optB88-vdW//r2SCAN+rVV10 predicts that the reaction O-H* + Ru(tmm)(CO)3 → O-Ru(CO)3(tmm·H)* (Ru(tmm)(CO)3 = tricarbonyl(trimethylenemethane)ruthenium) at a full inhibitor layer of butylphosphonic acid (bound by BuPO3H2 + OH* → PC4H10O3* + H2O; 3.4 per nm²), less one molecule per cell, on a-MoO3 with 4.1 OH/nm² (Mo native oxide model) (slab cell with a surface area of 1.46 nm²) (remark: not checked against measurements; from a constrained structure, not a true saddle; one patch of a glass that a learned potential made; the reference layer relaxed to a lower form) has a TS energy relative to separated reactants of 0.71 eV and a TS energy on the inhibited surface relative to that on the uninhibited surface, each at its best site of 0.71 eV.
HSE06-D3(BJ)//r2SCAN+rVV10 gives tetrakis(tert-butoxo)hafnium adsorbed on clean a-HfO2 surface (slab cell with a surface area of 1.19 nm²) (remark: not checked against measurements; crowded by its periodic images; one patch of a glass that a learned potential made) an E_ads of the molecule (negative = bound) of -3.89 eV.
RPBE//r2SCAN+rVV10 predicts that tetrakis(ethylmethylamido)hafnium adsorbed on bare TaN(100), cubic phase, distorted (slab cell with a surface area of 1.54 nm²) (remark: not checked against measurements; a structure isn't fully relaxed; its electronic state is in doubt; the ideal slab's distortion is peculiar to this cell) has an E_ads of the molecule (negative = bound) of 0.42 eV.
r2SCAN+rVV10 gives the reaction Ru(tmm)(CO)3 → C7H5O3Ru* + H* (by C-H scission; Ru(tmm)(CO)3 = tricarbonyl(trimethylenemethane)ruthenium) at a full inhibitor layer of 1-octanethiol (bound by OctSH → C8H17S* + ½ H2; 5.7 per nm²), less one molecule per cell, on clean ruthenium (0001) surface (slab cell with a surface area of 1.57 nm²) (remark: the inhibitors move aside, over an unknown barrier; the reference layer relaxed to a lower form) a q_Bader of the reacting Ru atom at the transition state of 0.14 e, a q_Bader of the reacting C atom at the transition state of -0.33 e and a q_Bader of the reacting H atom at the transition state of -0.05 e.